Relaxed structures from a DFT study of the reaction ZnEt* → Zn* + Et* (further dissociation; following ZnEt2 → ZnEt* + Et*; the grafted Zn is bonded to three W of the surface) on bare W(110)

They can include metastable forms and reference structures, such as a clean host or a free molecule. Learned potentials proposed many of the starting structures, and made any amorphous part.

A slab (C4H10W64Zn), relaxed in r2SCAN+rVV10 with the first 32 atoms held:
79
Lattice="10.9511 0 0 -3.6504 10.3248 0 0 0 25" pbc="T T F"
W 0.913 1.291 6
W 3.65 1.291 6
W 6.388 1.291 6
W 9.126 1.291 6
W 0 3.872 6
W 2.738 3.872 6
W 5.476 3.872 6
W 8.213 3.872 6
W -0.913 6.453 6
W 1.825 6.453 6
W 4.563 6.453 6
W 7.301 6.453 6
W -1.825 9.034 6
W 0.913 9.034 6
W 3.65 9.034 6
W 6.388 9.034 6
W 0 0 8.235
W 2.738 0 8.235
W 5.476 0 8.235
W 8.213 0 8.235
W -0.913 2.581 8.235
W 1.825 2.581 8.235
W 4.563 2.581 8.235
W 7.301 2.581 8.235
W -1.825 5.162 8.235
W 0.913 5.162 8.235
W 3.65 5.162 8.235
W 6.388 5.162 8.235
W -2.738 7.744 8.235
W 0 7.744 8.235
W 2.738 7.744 8.235
W 5.476 7.744 8.235
W 0.901 1.289 10.473
W 3.641 1.298 10.483
W 6.378 1.294 10.47
W 9.127 1.285 10.472
W 0.006 3.868 10.475
W 2.745 3.867 10.483
W 5.464 3.879 10.481
W 8.213 3.867 10.476
W -0.914 6.458 10.471
W 1.832 6.456 10.478
W 4.565 6.461 10.472
W 7.298 6.453 10.48
W -1.826 9.036 10.481
W 0.915 9.036 10.476
W 3.652 9.033 10.475
W 6.389 9.034 10.483
W 0.004 0.021 12.64
W 8.218 0.002 12.633
W 7.296 2.577 12.621
W 0.868 5.191 12.631
W 6.41 5.168 12.642
W -0.015 7.744 12.641
W 2.731 7.721 12.644
W 5.463 7.737 12.638
W 8.202 7.75 12.648
W -0.911 10.31 12.632
W 1.821 10.308 12.613
W -0.899 2.607 12.674
W 1.816 2.595 12.672
W 4.56 2.579 12.725
W -1.822 5.19 12.65
W 3.634 5.16 12.671
C 3.323 3.455 14.402
H 5.16 2.147 14.639
H 2.285 3.112 14.697
H 3.305 4.546 14.704
Zn 8.529 3.635 14.791
C 4.355 2.715 15.239
H 3.904 1.925 15.838
H 4.952 3.392 15.849
H 6.338 5.313 16.126
C 7.935 3.905 16.641
H 7.839 6.083 16.584
C 7.194 5.23 16.806
H 7.3 3.054 16.911
H 8.811 3.859 17.295
H 6.812 5.364 17.825

A slab (C4H10W64Zn), relaxed in r2SCAN+rVV10 with the first 32 atoms held:
79
Lattice="10.9511 0 0 -3.6504 10.3248 0 0 0 25" pbc="T T F"
W 0.913 1.291 6
W 3.65 1.291 6
W 6.388 1.291 6
W 9.126 1.291 6
W 0 3.872 6
W 2.738 3.872 6
W 5.476 3.872 6
W 8.213 3.872 6
W -0.913 6.453 6
W 1.825 6.453 6
W 4.563 6.453 6
W 7.301 6.453 6
W -1.825 9.034 6
W 0.913 9.034 6
W 3.65 9.034 6
W 6.388 9.034 6
W 0 0 8.235
W 2.738 0 8.235
W 5.476 0 8.235
W 8.213 0 8.235
W -0.913 2.581 8.235
W 1.825 2.581 8.235
W 4.563 2.581 8.235
W 7.301 2.581 8.235
W -1.825 5.162 8.235
W 0.913 5.162 8.235
W 3.65 5.162 8.235
W 6.388 5.162 8.235
W -2.738 7.744 8.235
W 0 7.744 8.235
W 2.738 7.744 8.235
W 5.476 7.744 8.235
W 0.9 1.289 10.473
W 3.641 1.298 10.483
W 6.378 1.294 10.47
W 9.126 1.285 10.472
W 0.006 3.868 10.476
W 2.746 3.867 10.484
W 5.465 3.879 10.482
W 8.213 3.867 10.477
W -0.914 6.458 10.471
W 1.832 6.455 10.478
W 4.565 6.461 10.472
W 7.299 6.453 10.48
W -1.826 9.036 10.481
W 0.915 9.036 10.476
W 3.652 9.033 10.475
W 6.389 9.034 10.483
W 0.005 0.022 12.64
W 8.218 0.001 12.633
W 7.296 2.576 12.622
W -1.821 5.191 12.649
W 0.869 5.192 12.631
W 6.409 5.168 12.64
W -0.015 7.745 12.641
W 2.732 7.721 12.643
W 5.464 7.737 12.638
W 8.203 7.751 12.648
W -0.911 10.309 12.632
W 1.821 10.308 12.613
W -0.9 2.608 12.676
W 1.816 2.596 12.673
W 4.559 2.579 12.726
W 3.634 5.16 12.671
C 3.322 3.453 14.404
H 5.164 2.149 14.637
H 2.284 3.11 14.698
H 3.305 4.543 14.706
Zn 8.535 3.629 14.788
C 4.354 2.71 15.238
H 3.904 1.915 15.831
H 4.947 3.385 15.854
H 6.281 5.313 15.975
H 7.75 6.134 16.447
C 7.887 3.962 16.61
C 7.114 5.278 16.688
H 7.26 3.112 16.901
H 8.742 3.967 17.292
H 6.693 5.452 17.685

A slab (C4H10W64Zn), relaxed in r2SCAN+rVV10 with the first 32 atoms held:
79
Lattice="10.9511 0 0 -3.6504 10.3248 0 0 0 25" pbc="T T F"
W 0.913 1.291 6
W 3.65 1.291 6
W 6.388 1.291 6
W 9.126 1.291 6
W 0 3.872 6
W 2.738 3.872 6
W 5.476 3.872 6
W 8.213 3.872 6
W -0.913 6.453 6
W 1.825 6.453 6
W 4.563 6.453 6
W 7.301 6.453 6
W -1.825 9.034 6
W 0.913 9.034 6
W 3.65 9.034 6
W 6.388 9.034 6
W 0 0 8.235
W 2.738 0 8.235
W 5.476 0 8.235
W 8.213 0 8.235
W -0.913 2.581 8.235
W 1.825 2.581 8.235
W 4.563 2.581 8.235
W 7.301 2.581 8.235
W -1.825 5.162 8.235
W 0.913 5.162 8.235
W 3.65 5.162 8.235
W 6.388 5.162 8.235
W -2.738 7.744 8.235
W 0 7.744 8.235
W 2.738 7.744 8.235
W 5.476 7.744 8.235
W 0.9 1.288 10.474
W 3.64 1.298 10.485
W 6.374 1.292 10.465
W 9.125 1.283 10.468
W 0.01 3.864 10.47
W 2.748 3.868 10.481
W 5.469 3.872 10.482
W 8.207 3.867 10.473
W -0.913 6.468 10.463
W 1.835 6.457 10.474
W 4.578 6.451 10.484
W 7.292 6.458 10.487
W -1.818 9.039 10.473
W 0.914 9.036 10.472
W 3.659 9.028 10.472
W 6.396 9.026 10.485
W 0.008 0.029 12.627
W 8.225 0.016 12.607
W 7.288 2.586 12.618
W -1.77 5.183 12.619
W 0.888 5.187 12.623
W -0.026 7.738 12.642
W 2.713 7.714 12.621
W -0.915 10.296 12.631
W 1.819 10.298 12.605
W -0.873 2.588 12.679
W 1.827 2.587 12.677
W 4.551 2.577 12.717
W 3.621 5.149 12.657
W 6.442 5.161 12.703
W 5.467 7.741 12.717
W 8.207 7.737 12.685
C 3.32 3.441 14.406
C 6.674 6.946 14.43
H 5.153 2.137 14.647
Zn 8.498 3.661 14.624
H 4.826 8.232 14.62
H 2.278 3.112 14.701
H 3.313 4.534 14.697
H 6.682 5.858 14.736
H 7.714 7.275 14.727
C 4.344 2.692 15.243
C 5.634 7.699 15.242
H 3.884 1.899 15.832
H 6.075 8.513 15.816
H 4.937 3.363 15.865
H 5.046 7.033 15.874

A slab (C4H10W64Zn), relaxed in r2SCAN+rVV10 with the first 32 atoms held:
79
Lattice="10.9511 0 0 -3.6504 10.3248 0 0 0 25" pbc="T T F"
W 0.913 1.291 6
W 3.65 1.291 6
W 6.388 1.291 6
W 9.126 1.291 6
W 0 3.872 6
W 2.738 3.872 6
W 5.476 3.872 6
W 8.213 3.872 6
W -0.913 6.453 6
W 1.825 6.453 6
W 4.563 6.453 6
W 7.301 6.453 6
W -1.825 9.034 6
W 0.913 9.034 6
W 3.65 9.034 6
W 6.388 9.034 6
W 0 0 8.235
W 2.738 0 8.235
W 5.476 0 8.235
W 8.213 0 8.235
W -0.913 2.581 8.235
W 1.825 2.581 8.235
W 4.563 2.581 8.235
W 7.301 2.581 8.235
W -1.825 5.162 8.235
W 0.913 5.162 8.235
W 3.65 5.162 8.235
W 6.388 5.162 8.235
W -2.738 7.744 8.235
W 0 7.744 8.235
W 2.738 7.744 8.235
W 5.476 7.744 8.235
W 0.893 1.291 10.471
W 3.643 1.294 10.491
W 6.385 1.287 10.481
W 9.113 1.296 10.486
W 0.003 3.867 10.478
W 2.743 3.869 10.479
W 5.472 3.869 10.494
W 8.208 3.874 10.474
W -0.908 6.461 10.461
W 1.835 6.456 10.477
W 4.575 6.454 10.469
W 7.301 6.455 10.47
W -1.826 9.04 10.473
W 0.904 9.033 10.462
W 3.645 9.036 10.479
W 6.384 9.039 10.474
W 0.017 0.031 12.621
W 2.756 0.002 12.636
W -1.801 5.226 12.623
W 0.868 5.208 12.631
W 2.727 7.706 12.625
W 5.459 7.704 12.613
W -0.006 7.764 12.629
W 8.193 7.765 12.636
W 1.804 10.317 12.647
W 7.263 2.547 12.69
W -0.889 2.622 12.675
W 1.801 2.603 12.671
W 4.497 2.61 12.723
W 6.413 5.147 12.68
W 3.639 5.164 12.673
W 4.578 10.293 12.698
C 6.974 0.727 14.378
C 3.237 3.499 14.387
Zn 8.258 3.987 14.618
H 5.224 9.848 14.602
H 5.95 0.347 14.679
H 6.961 1.825 14.682
H 5 2.193 14.725
H 2.178 3.173 14.653
H 3.206 4.597 14.676
C 8.035 0.027 15.208
C 4.217 2.772 15.293
H 8.586 0.732 15.834
H 3.972 9.527 15.788
H 3.72 2.013 15.898
H 4.796 3.465 15.905

A slab (C4H10W64Zn), relaxed in r2SCAN+rVV10 with the first 32 atoms held:
79
Lattice="10.9511 0 0 -3.6504 10.3248 0 0 0 25" pbc="T T F"
W 0.913 1.291 6
W 3.65 1.291 6
W 6.388 1.291 6
W 9.126 1.291 6
W 0 3.872 6
W 2.738 3.872 6
W 5.476 3.872 6
W 8.213 3.872 6
W -0.913 6.453 6
W 1.825 6.453 6
W 4.563 6.453 6
W 7.301 6.453 6
W -1.825 9.034 6
W 0.913 9.034 6
W 3.65 9.034 6
W 6.388 9.034 6
W 0 0 8.235
W 2.738 0 8.235
W 5.476 0 8.235
W 8.213 0 8.235
W -0.913 2.581 8.235
W 1.825 2.581 8.235
W 4.563 2.581 8.235
W 7.301 2.581 8.235
W -1.825 5.162 8.235
W 0.913 5.162 8.235
W 3.65 5.162 8.235
W 6.388 5.162 8.235
W -2.738 7.744 8.235
W 0 7.744 8.235
W 2.738 7.744 8.235
W 5.476 7.744 8.235
W 0.895 1.297 10.472
W 3.636 1.299 10.479
W 6.379 1.285 10.459
W 9.131 1.288 10.475
W -0.003 3.879 10.494
W 2.737 3.873 10.486
W 5.461 3.874 10.48
W 8.206 3.872 10.47
W -0.906 6.455 10.471
W 1.829 6.453 10.489
W 4.572 6.451 10.475
W 7.3 6.45 10.481
W -1.825 9.044 10.478
W 0.914 9.044 10.459
W 3.657 9.026 10.475
W 6.386 9.036 10.477
W -0.007 0.029 12.645
W 7.28 2.54 12.599
W 2.753 7.725 12.632
W 5.462 7.733 12.649
W 8.145 7.803 12.628
W -0.924 10.3 12.626
W 1.812 10.292 12.599
W 4.562 10.319 12.639
W -0.903 2.583 12.677
W 1.801 2.596 12.668
W 4.556 2.558 12.699
W -1.812 5.23 12.691
W 0.882 5.211 12.72
W 3.649 5.169 12.664
W 6.422 5.177 12.678
W -0.011 7.769 12.652
C 3.359 3.395 14.396
C -0.325 6.171 14.372
H 5.171 2.067 14.617
Zn 8.119 3.789 14.608
H 2.319 3.052 14.686
H 3.384 4.48 14.705
H 1.384 4.807 14.728
H -1.387 5.843 14.65
H -0.35 7.273 14.654
C 4.371 2.619 15.222
C 0.642 5.443 15.288
H 3.896 1.823 15.796
H 4.972 3.274 15.854
H 0.126 4.723 15.928
H 1.255 6.133 15.867

A slab (C4H10W64Zn), relaxed in r2SCAN+rVV10 with the first 32 atoms held:
79
Lattice="10.9511 0 0 -3.6504 10.3248 0 0 0 25" pbc="T T F"
W 0.913 1.291 6
W 3.65 1.291 6
W 6.388 1.291 6
W 9.126 1.291 6
W 0 3.872 6
W 2.738 3.872 6
W 5.476 3.872 6
W 8.213 3.872 6
W -0.913 6.453 6
W 1.825 6.453 6
W 4.563 6.453 6
W 7.301 6.453 6
W -1.825 9.034 6
W 0.913 9.034 6
W 3.65 9.034 6
W 6.388 9.034 6
W 0 0 8.235
W 2.738 0 8.235
W 5.476 0 8.235
W 8.213 0 8.235
W -0.913 2.581 8.235
W 1.825 2.581 8.235
W 4.563 2.581 8.235
W 7.301 2.581 8.235
W -1.825 5.162 8.235
W 0.913 5.162 8.235
W 3.65 5.162 8.235
W 6.388 5.162 8.235
W -2.738 7.744 8.235
W 0 7.744 8.235
W 2.738 7.744 8.235
W 5.476 7.744 8.235
W 0.906 1.288 10.47
W 3.64 1.295 10.489
W 6.377 1.298 10.478
W 9.127 1.293 10.468
W 0.006 3.875 10.459
W 2.75 3.866 10.484
W 5.466 3.87 10.482
W 8.206 3.878 10.474
W -0.923 6.465 10.484
W 1.829 6.452 10.475
W 4.565 6.456 10.473
W 7.304 6.454 10.481
W -1.831 9.044 10.489
W 0.909 9.034 10.476
W 3.644 9.032 10.458
W 6.398 9.03 10.485
W 7.325 2.583 12.64
W -0.867 2.651 12.633
W 0.879 5.209 12.626
W 2.721 7.725 12.643
W 5.415 7.748 12.616
W 0.008 7.752 12.646
W -0.92 10.312 12.637
W 1.8 10.307 12.621
W 4.525 10.282 12.627
W 10.934 0.028 12.662
W 1.842 2.599 12.666
W 4.57 2.585 12.725
W -1.792 5.171 12.65
W 3.641 5.173 12.678
W 6.39 5.193 12.664
W 8.197 7.734 12.744
C 3.331 3.452 14.41
C 7.894 6.011 14.372
Zn 9.077 1.34 14.592
H 5.178 2.158 14.643
H 6.933 5.451 14.645
H 7.907 8.299 14.649
H 2.297 3.11 14.709
H 3.313 4.545 14.705
H 8.704 5.324 14.752
C 4.369 2.716 15.243
C 7.92 7.287 15.208
H 3.922 1.922 15.84
H -2.14 7.344 15.832
H 7.014 7.388 15.809
H 4.957 3.398 15.858
